Calculated properties

With GGA-PBEsol, we obtain for orthorhombic Hf3ZrO8 (Pmm2, no. 25) (uniaxially strained by -0.5% along [001]) (remark: doubtful) a hole mass (harmonic mean over directions) of 1.116 m_e.
Calculations on tetragonal CsKMgTe2 (P-4m2, no. 115) with r²SCAN yield a hole mass (harmonic mean over directions) of 1.310 m_e, a shear modulus (Hill average) of 6.83 GPa, a Young's modulus (Hill average) of 18.44 GPa, an elastic constant C11 of 29.55 GPa and an elastic constant C12 of 14.66 GPa.
Calculations on sanmartinite (zinc tungstate) (+2% [010] uniaxial strain, lateral dimensions fixed) with GGA-PBE (remark: doubtful) yield a hole mass (harmonic mean over directions) of 2.411 m_e.
With optB88-vdW, we obtain for cubic Mg4ZrN4 (P-43m, no. 215) (+1.5% biaxial strain parallel to (001), zero out-of-plane strain) a hole mass (harmonic mean over directions) of 1.206 m_e, an energy relative to the unstrained cell of 5.527 meV/atom and a mean in-plane stress, positive in tension of 4.190 GPa.
Calculations on trigonal Cu2InGaO4 (P-3m1, no. 164) with RPBE (remark: doubtful: the gap is so narrow that the bands may be inverted) yield a hole mass (harmonic mean over directions) of 3.443 m_e.
With r²SCAN, we obtain for Sr2ZrSnO6 (P4/mcc) (remark: doubtful) a hole mass (harmonic mean over directions) of 2.282 m_e.
With r²SCAN, we obtain for zinc-blende beryllium sulphide (F-43m, no. 216) (uniaxially strained by -2% along [001]) a hole mass (harmonic mean over directions) of 0.458 m_e, an energy relative to the unstrained cell of 2.312 meV/atom and a uniaxial stress, positive in tension of -2.518 GPa.
With LDA, we obtain for CuAlCl4 (Cmmm) (remark: doubtful) a hole mass (harmonic mean over directions) of 1.719 m_e.
With GGA-PBE, we obtain for hexagonal Bi2InGaO6 (P-6m2, no. 187) (at 1.5 GPa) a hole mass (harmonic mean over directions) of 1.342 m_e.
Calculations on monoclinic zirconium(IV) sulfide (P2_1/c, no. 14) ((010)-plane biaxial strain: +0.8%) with GGA-PBEsol yield a hole mass (harmonic mean over directions) of 0.448 m_e, an energy relative to the unstrained cell of 0.477 meV/atom and a mean in-plane stress, positive in tension of 0.714 GPa.
With r²SCAN, we obtain for monoclinic BaCdOSe (Pm, no. 6) a hole mass (harmonic mean over directions) of 0.451 m_e.
With LDA, we obtain for InAl3PAs3 (Pm) (-0.8% uniaxial strain along [001]) a hole mass (harmonic mean over directions) of 0.222 m_e.
Calculations on tetragonal Ca3ZrHf2O9 (P4/mmm, no. 123) with GGA-PBEsol yield a hole mass (harmonic mean over directions) of 1.284 m_e.
With PBE+D3(BJ), we obtain for monoclinic TaVO5 (P2_1/m, no. 11) (+3.6% biaxial strain parallel to (001), zero out-of-plane strain) (remark: doubtful) a hole mass (harmonic mean over directions) of 2.243 m_e.
With GGA-PBEsol, we obtain for MgCdZn4O6 (P2/m) (+0.8% biaxial strain in the (001) plane) (remark: doubtful) a hole mass (harmonic mean over directions) of 0.716 m_e.
With GGA-PBEsol, we obtain for rhombohedral Cd5S3Se2 (R3m, no. 160) ((0001)-plane biaxial strain: +1%) a hole mass (harmonic mean over directions) of 0.213 m_e, an energy relative to the unstrained cell of 1.251 meV/atom and a mean in-plane stress, positive in tension of 0.925 GPa.